Formula; Case; Method; Remark; Energy relative to the polar orthorhombic Pca2_1 film [meV per formula unit]
O-deficient, Mg-doped monoclinic ZrO2 (P21/c), 3.12% of cation sites holding Mg and 1.56% of O sites empty for charge neutrality; clamped to the polar phase's (001) plane at +3% biaxial strain, in its own lowest orientation, one quasi-random Zr31MgO63 cell; r2SCAN+rVV10; not checked against measurements; -94.5
orthorhombic antipolar Hf0.5Zr0.5O2 (space group No. 61, Pbca) containing lanthanum on 6.25% of its cation sites and charge-balancing oxygen vacancies on 1.56% of its O sites; clamped to the polar phase's (001) plane at 0% biaxial strain, in its own lowest orientation, one quasi-random Hf15Zr15La2O63 cell; LDA; not checked against measurements; -8.4
ferroelectric orthorhombic (Pca2_1) HfO2 with 1.56% uncompensated oxygen vacancies (per O site); clamped to the polar phase's (111) plane at 0% biaxial strain, in its own lowest orientation, Hf32O63 cell; r²SCAN; not checked against measurements; 0.0
polar orthorhombic (Pca21) ZrO2 with Sr on 3.12% of the cation sites and compensating vacancies on 1.56% of the O sites; clamped to the polar phase's (001) plane at +1% biaxial strain, in its own lowest orientation, one quasi-random Zr31SrO63 cell; r²SCAN; not checked against measurements; -5.3